Calculated properties

Compound & Case & Method & Remark & E$_{seg}$ relative to a substitutional site in bulk CoSi$_{2}$ (negative if bound) [eV] \\
\hline
S substituting for Si at the Σ9 (221)[1-10] symmetric tilt grain boundary in fluorite CoSi2 & substitutional at the most compressed Si site, one solute per 1.27 nm² & DFT (r2SCAN) & not checked against measurements & -0.34 \\